HSE06 on r²SCAN geometries gives an O atom (bonded to 1 In, 1 Ga and 1 Zn at 1.88 to 2.07 Å) in a-InGaZnO₄ obtained at a quenching rate of 270 K ps⁻¹ (defect-free, melt-quenched sample 2) (remark: such values missed their lab check; a learned potential made the glass) a nuclear quadrupole coupling constant C_Q of ¹⁷O of 4.50 MHz.
LAK on r²SCAN geometries gives an O atom (bonded to 2 Ga and 2 Zn; 3.75 Å from the defect) at interstitial H (charge -1; as a hydroxyl; nearest metals In at 2.6 Å, In at 2.7 Å, In at 2.8 Å, In at 2.8 Å and Zn at 3.1 Å) in amorphous In-Ga-Zn oxide (In:Ga:Zn = 4:2:3) (remark: such values missed their lab check; a learned potential made the glass; it may ionize in a larger cell; metals trap two of the electrons, and in HSE06 such forms are almost never as stable as charge +1; includes a lasting rearrangement of the glass) a nuclear quadrupole coupling constant C_Q of ¹⁷O of -2.31 MHz.
r2SCAN meta-GGA predicts that an O atom (bonded to 4 In; 3.42 Å from the defect) at an O vacancy holding one H (charge -1; as H on metal; the missing O was bonded to 3 In; nearest metals In at 1.8 Å, In at 1.9 Å, In at 2.2 Å, In at 3.5 Å and In at 3.5 Å) in non-crystalline In₂O₃ (remark: such values missed their lab check; a learned potential made the glass; it may ionize in a larger cell; metals trap two of the electrons, and in HSE06 such forms are almost never as stable as charge +1) has a nuclear quadrupole coupling constant C_Q of ¹⁷O of 1.52 MHz and a η_Q of 0.56.
LAK on r²SCAN geometries predicts that an O atom (bonded to 1 In and 2 Zn at 1.89 to 2.10 Å) in amorphous indium gallium zinc oxide with an atomic ratio of In:Ga:Zn = 1:3:6 (defect-free, melt-quenched sample 3) (remark: such values missed their lab check; a learned potential made the glass) has a nuclear quadrupole coupling constant C_Q of ¹⁷O of 2.36 MHz.
HSE06 on r²SCAN geometries gives an O atom (bonded to 2 In and 2 Zn; 3.43 Å from the defect) at interstitial H (charge -1; as a hydroxyl; nearest metals Ga at 2.4 Å, In at 2.6 Å, In at 2.7 Å, Zn at 3.3 Å and In at 3.6 Å) in amorphous indium gallium zinc oxide with an atomic ratio of In:Ga:Zn = 3:1:2 (remark: such values missed their lab check; a learned potential made the glass; it may ionize in a larger cell; metals trap two of the electrons, and in HSE06 such forms are almost never as stable as charge +1) a nuclear quadrupole coupling constant C_Q of ¹⁷O of 2.15 MHz.
r2SCAN meta-GGA gives an O atom (bonded to 3 In and 1 Zn; 3.23 Å from the defect) at an O vacancy holding one H (charge -1; as H on metal; the missing O was bonded to 2 In and 2 Zn; nearest metals Zn at 1.9 Å, In at 2.1 Å, In at 2.1 Å, Zn at 2.5 Å and In at 3.2 Å) in amorphous indium gallium zinc oxide with an atomic ratio of In:Ga:Zn = 5:1:6 (remark: such values missed their lab check; a learned potential made the glass; it may ionize in a larger cell; metals trap two of the electrons, and in HSE06 such forms are almost never as stable as charge +1) a nuclear quadrupole coupling constant C_Q of ¹⁷O of -2.34 MHz and a η_Q of 0.60.
HSE06 on r²SCAN geometries predicts that an O atom (bonded to 2 In and 1 Ga at 1.82 to 2.15 Å) in amorphous In-Ga-O with In:Ga = 3:1 (defect-free, melt-quenched sample 1) (remark: such values missed their lab check; a learned potential made the glass; the sign means little, as η is near 1) has a nuclear quadrupole coupling constant C_Q of ¹⁷O of 4.54 MHz.